A neutral vacant Ba site (Va_Ba) in barium lanthanum telluride BaLaTe2 [R3m, rhombohedral] (relative to the pure elements, supercell of 28 atoms) was studied in r²SCAN, where its E_form equals 1.67 eV. A neutral Ru antisite on the P site (Ru_P) in ytterbium ruthenium phosphide YbRu2P2 [I4/mmm, tetragonal] (relative to the pure elements, supercell of 25 atoms) was studied in MS-B86bl (remark: doubtful: it includes the strain energy of another functional's geometry), where its E_form equals 3.57 eV. Within r2SCAN+D3(BJ), a neutral Au antisite on the Zn site (Au_Zn) in La-Au-Zn compound La8AuZn2 [P-1, triclinic] (relative to the pure elements, supercell of 33 atoms) is found to have an E_form of -1.01 eV. A neutral vacant Si site (Va_Si) (next to 3 C) in Si5C2Sn3 [Cm, monoclinic] (relative to the pure elements, supercell of 30 atoms) was studied in r²SCAN, where its E_form equals 3.64 eV. Neutral interstitial O (O_i) in infinite-layer CuCaO2 (relative to the pure elements, supercell of 32 atoms) was studied in LDA (remark: doubtful: it includes the strain energy of another functional's geometry), where its E_form equals 0.18 eV. A neutral S antisite on the Te site (S_Te) in a sheet of Ga2TeS (relative to the pure elements, supercell of 32 atoms) was studied in PBEsol, where its E_form equals -0.76 eV. A neutral vacant Co site (Va_Co) (next to 6 Co) in Ti-Ta-Co-Cu compound TiTa3Co7Cu [P3m1, trigonal] (relative to the pure elements, supercell of 36 atoms) was studied in r²SCAN (remark: doubtful), where its E_form equals 2.22 eV. Within SevenNet-0 (machine-learned potential), a neutral vacant Co site (Va_Co) (site 1 of 3) in V-Co compound V3Co5 [Cmmm, orthorhombic] (32-atom cell, V-rich growth conditions) is found to have an E_form of 1.30 eV.